First-principles data

rev-vdW-DF2 run on adsorbate-free Rh(111), band of the symmetric C-H stretch of CH3 bonded to C (the lower in wavenumber of 2 such; one mode per cell) at the reacting site after the step ZnEt2 → ZnEt* + Et*, cell area 1.0 nm² (remark: the product may have lower forms) finished: mean length of the stretching bonds = 1.109 Å
DFT-r2SCAN run on regular Si-N bond near the interface of Si3N4 on the polar faces of Al0.25Ga0.75N, 1.1 Å into the amorphous Si3N4 from interface 2, the N face, (000-1), of Al0.25Ga0.75N against Si3N4, total charge 0, reaction: Si-N + H2O → Si-OH + H-N (remark: one path at one site in one model; the bonds that change differ from those named; an end point may not be fully relaxed; may include a change elsewhere in the stack; the path dips below its end; not checked against measurements) finished: reaction energy (final less initial state) = -0.09 eV
B3LYP-D4/C-PCM run on the first transition state in the aqueous cleavage of the Si-Si bond of SiH(SiH3)2-SiH3 (a cluster model of silicon) by HF2⁻, no further explicit waters, etchant at 1 mol/L, direct path with no adduct; at this point: Si-F forms and Si-Si breaks finished: Si-Si distance (bond to the leaving group) = 2.831 Å, magnitude of the imaginary frequency = 97 cm-1, Si-F distance (forming bond) = 1.736 Å, angle between the forming bond and the bond to the leaving group = 177 degrees
r2SCAN+rVV10 run on cluster of 3 nickel atoms on hydroxylated monoclinic HfO2(-111) with terminal and bridging OH densities of 2.3 and 2.3 per nm², no chemical reaction with the support (remark: this method missed its lab check; rests on an intact structure that is metastable against reacting with the surface) finished: energy of the heaped or upright form less the flat-lying form = 0.35 eV
DFT-r2SCAN run on amorphous Ga-Zn oxide (Ga:Zn = 1:1), O atom (bonded to 1 Ga and 2 Zn; 2.61 Å from the defect) at an O vacancy with one H 2.8 Å away (charge -1; as H on metal; the missing O was bonded to 2 Ga and 1 Zn; the metals nearest to the vacant site are Ga at 1.5 Å, Zn at 1.9 Å, Ga at 2.1 Å, Zn at 3.3 Å and Ga at 3.4 Å) (remark: such values missed their lab check; a learned potential made the glass; metals trap two of the electrons) finished: quadrupole coupling C_Q of ¹⁷O = 4.67 MHz, field-gradient asymmetry η = 0.62
optB88-vdW on rev-vdW-DF2 geometries run on bare Re(0001) substrate, ordered monolayer of the amine C12H27N (R-NH2 → RNH2*, R = dodecyl), areal density 5.08 nm⁻², 1-molecule supercell (remark: not checked against measurements) finished: reaction energy per molecule (from the uncoated surface and the gas, negative if favourable) = -2.20 eV
r2SCAN-D4/SMD//B3LYP-D4 run on the aqueous cleavage of the Si-As bond of SiH2(OH)-AsH2 (a cluster model of arsenic-doped silicon) by HF2⁻ with NH4⁺, 3 further explicit waters, etchant at 1 mol/L, its parts already together, an alternative to the lowest path found, associative path (remark: this method missed its lab check) finished: Gibbs energy barrier at 25 °C (largest rise from the reactants or any minimum reached first) = 55.9 kJ/mol
PBEsol ΔSCF on HSE06 geometries run on Al2O3/As-terminated In0.5Ga0.5As(001), As atom (bonded to 1 Al at 2.42 Å, 1 Ga at 2.45 Å and 1 In at 2.62 Å; 4.9 Å from the defect's centre; 0.7 Å into the In0.5Ga0.5As from the interface) at an O vacancy (charge 0; 1.0 Å into the amorphous Al2O3 from the interface) in a stack (remark: atoms' shifts narrowly missed their lab check; one small model of the interface; the alloy is an ordered stand-in; includes a wider rearrangement of the stack) finished: core-level As 3d binding-energy shift (relative to the same atom without the defect) = -0.62 eV, initial-state part of the As 3d shift (relative to the same atom without the defect) = -0.71 eV, final-state (screening) part of the As 3d shift (relative to the same atom without the defect) = 0.09 eV
optB88-vdW//rev-vdW-DF2 run on SiH3N(CH3)2 adsorbed on Si-terminated CoSi2(111) precovered with 1.3 iPr-amd per nm², 1.49 nm² cell, iPr-amd: N,N'-diisopropylacetamidinate (remark: the same calculation in rev-vdW-DF2 missed its lab check on clean surfaces; it may split as it lands) finished: adsorption energy (negative if bound) = -0.36 eV
PBE0-D3(BJ)/SMD//B3LYP-D4 with no outer waters run on complexation reaction [Mo(H2O)6]³⁺ + C4H4O6²⁻ = [Mo(C4H4O6)(H2O)3]⁺ + 3 H2O in water, ligand, in any protonation state: L-tartrate (remark: the same calculation in ωB97M-V/SMD missed its lab check; the method's mean absolute error on like measurements is 10.0 log units) finished: log10 of the binding constant at 25 °C = 18.9
PBEsol on rescaled r2SCAN geometries run on Al3Pd2 (#164), free-standing (0001) slab, 0.52 nm thick,, 5 atomic planes, Al termination top and bottom, bulk-truncated d12(Al–Pd) = 1.02 Å, 300 K, I ∥ [11-20] (remark: not checked against measurements) finished: ballistic conductance per width = 4.66 G₀/nm, ballistic conductance per cross-sectional area = 0.701 ×10¹⁵ S/m², ratio to the bulk's ballistic conductance per area = 1.26, ratio to the bulk's conductivity (at the same constant relaxation time) = 1.25
DFT-r2SCAN run on diamond (Fd-3m) with Bi on 1.56% of the C sites (2.8×10²¹ cm⁻³), periodic array of neutral dopants, at the undoped r2SCAN lattice, site symmetry -43m (remark: not checked against measurements) finished: mean nearest-neighbor distance of Bi = 1.931 Å, displacement of Bi from the lattice site = 0.00 Å, mean nearest-neighbor distance of the replaced atom in the undoped host = 1.541 Å
harmonic transition-state theory on optB88-vdW//rev-vdW-DF2 run on reaction Ni(Me-amd)2* → Ni(CH3NC(CH3)NCH2)(Me-amd)* + H* on Ni/Si-terminated NiSi(111) precovered with 3.9 CH3 per nm², 1.54 nm² cell, Me-amd: N,N'-dimethylacetamidinate (remark: the same calculation in rev-vdW-DF2 missed its lab check on clean surfaces' barriers; the layer rearranges into a higher form than its reference, and a lower one may exist; may be too fast, as any rise to the separated fragments isn't counted) finished: log10 of the forward rate constant in s⁻¹ (200 °C) = 2.1, log10 of the forward rate constant in s⁻¹ (300 °C) = 3.9, log10 of the forward rate constant in s⁻¹ (400 °C) = 5.2, log10 of the reaction probability per collision from the gas (300 °C, if the layer doesn't block it) = 0.0
HSE06 ΔSCF on r2SCAN+rVV10 geometries run on hydroxylated wurtzite ZnO(0001), with 5.6 bridging OH per nm², surface Zn atom (bonded to 3 O, and to N of the adsorbate; 1.3 Å below the adsorbate-free surface's top heavy atom) beside intact adsorbed HNMe2, coverage 0.92 per nm² (remark: the slab has an unscreened polarization field; the slab's own field lowers the top's lines by roughly 0.2 eV against the substrate's; a bond of the surface opens) finished: core-level Zn 2p3/2 binding-energy shift (relative to the substrate's own line) = 0.27 eV
DFT-r2SCAN run on amorphous Ga2O3, O atom (bonded to 3 Ga; 2.42 Å from the defect) at an O vacancy with one H 2.9 Å away (charge -1; as H on metal; the missing O was bonded to 3 Ga; the metals nearest to the vacant site are Ga at 1.3 Å, Ga at 1.6 Å, Ga at 2.6 Å, Ga at 3.5 Å and Ga at 3.5 Å) (remark: not checked against measurements; a learned potential made the glass; metals trap two of the electrons; without the cell's charged background, about 0.2 eV higher per unit of positive charge; with the core hole its sign may differ) finished: initial-state O 1s binding-energy shift (relative to its element's mean in the defect-free film) = -0.12 eV, initial-state O 1s binding-energy shift (relative to the same atom without the defect) = 0.04 eV
rev-vdW-DF2//r2SCAN+rVV10 run on α-Al2O3(0001) bearing 15.3 bridging OH per nm² (hydroxylated), reaction O-H* + Al2Me6 → O-Al2Me5* + CH4 (first ligand exchange), 1.37 nm² supercell (remark: not checked against measurements) finished: reaction energy (from the separated reactants to the separated products) = -2.15 eV, reaction energy (from the separated reactants to the separated products, at the best site found) = -2.25 eV, reaction energy (from the separated reactants to the adsorbed products, before desorption) = -2.36 eV, desorption energy of the gaseous product = 0.21 eV
harmonic transition-state theory on optB88-vdW//rev-vdW-DF2 run on reaction Ru(dmpd)* → Ru* + dmpd* on Ru(10-15) precovered with 13.3 O per nm², 1.35 nm² cell, dmpd: 2,4-dimethylpentadienyl (remark: the same calculation in rev-vdW-DF2 missed its lab check on clean surfaces' barriers; the layer rearranges into a higher form than its reference, and a lower one may exist; the surface itself rearranges; the search may have missed a lower arrangement of the layer; only an estimate, as no saddle converged) finished: log10 of the backward rate constant in s⁻¹ (300 °C, per site at unit coverages) = -4.3
DFT-r2SCAN run on zinc-blende GaP (F-43m), Re on Ga's site, net spin 1 μB at charge +1 and 0 μB at charge 0 (remark: such energies were too low in their lab check) finished: vertical emission energy if radiative (electron capture at charge +1) = 1.59 eV, vertical photoionization energy (electron release from charge 0) = 1.75 eV, vertical emission energy if radiative (hole capture at charge 0) = 0.10 eV, vertical photoionization energy (hole release from charge +1) = 0.26 eV
DFT-r2SCAN run on amorphous Ga-Zn oxide (Ga:Zn = 1:2), O atom (neighbours Zn at 1.89 Å (which has 2 O), Zn at 1.92 Å (4 O), Zn at 1.95 Å (4 O); 2.8 Å from the defect) at an O vacancy (charge 0; the missing O was bonded to 4 Zn; nearest metals Zn at 1.4 Å, Zn at 1.4 Å, Zn at 1.7 Å, Zn at 3.1 Å and Zn at 3.4 Å) (remark: such values missed their lab check; a learned potential made the glass; the sign means little, as η is near 1) finished: quadrupole coupling C_Q of ¹⁷O = 4.19 MHz, field-gradient asymmetry η = 0.93
r2SCAN with HSE06 band edges run on rutile F2Mg (#136), Se dopant on a F site (Se(F)) (remark: a charge may not be stable; an unsure finite-size correction; the carriers may be the host's own; the host's gap may be too narrow; this method missed its lab check) finished: transition level above valence band (+5/+4) = 0.24 eV, transition level below conduction band (+5/+4) = 9.23 eV
harmonic transition-state theory on optB88-vdW//rev-vdW-DF2 run on the reaction SiH3CH3* → SiH2CH3* + H* on Si-terminated NbSi2(10-12) precovered with 7.8 CH3O per nm², 1.53 nm² cell (remark: the same calculation in rev-vdW-DF2 missed its lab check on clean surfaces' barriers; the surface itself rearranges; an adsorbed state may be short-lived; the layer rearranges into a higher form than its reference, and a lower one may exist; the barrier may be far too high, as the top wasn't joined to the reactant; no saddle, as the path falls straight to the products) finished: log10 of the forward rate constant in s⁻¹ (200 °C) = -3.0, log10 of the forward rate constant in s⁻¹ (300 °C) = -0.7, log10 of the forward rate constant in s⁻¹ (400 °C) = 0.9, log10 of the backward rate constant in s⁻¹ (300 °C, per site at unit coverages) = 8.2
r2SCAN-D4/SMD//B3LYP-D4 run on the aqueous cleavage of the Si-Br bond of Si(SiH3)3-Br (a cluster model of silicon after a halogen's etch) by HF, 6 further explicit waters, etchant at 1 mol/L, associative path (remark: this method missed its lab check; in ωB97M-V/SMD it lies below a neighboring minimum, so is no barrier from that side) finished: Gibbs energy of the second transition state relative to the separated reactants (2 H transfers, 25 °C) = -5.1 kJ/mol
DD-r2SCAN run on 4H-CSi, As–N complex (As(Si)–N(C)), most favourable atomic arrangement for each defect charge (remark: the pair may not be bound; not checked against measurements) finished: relaxation volume (charge +2, Fermi level at the valence band top) = -0.3 Å³, relaxation volume (charge +2, Fermi level at the conduction band bottom) = 0.6 Å³, slope of the formation energy with tensile biaxial strain in the (001) plane (charge +2, Fermi level at the valence band top) = -63 meV/%, slope of the formation energy with tensile strain under uniaxial stress along [100] (charge +2, Fermi level at the valence band top, minimum over orientations) = -27 meV/%, slope of the formation energy with tensile strain under uniaxial stress along [100] (charge +2, Fermi level at the valence band top, maximum over orientations) = -22 meV/%
rev-vdW-DF2//r2SCAN+rVV10 run on acetylacetone (enol) adsorbed on fluorinated anatase TiO2(001), with 4.7 terminal F per nm², molecular adsorption, coverage 0.78 nm⁻² (remark: not checked against measurements; the real surface's reconstruction is left out) finished: adsorption energy (negative if bound) = -1.04 eV